We ran RPA@r2SCAN on Ti$_4$AlC$_2$Se (P$\bar{6}$m2) and found that its ΔH$_f$ is -0.9 eV atom⁻¹.
We ran HSE06 on Cs$_3$K$_2$AuP$_2$ (R$\bar{3}$m) and found that its computed electronic band gap is 1.8 eV.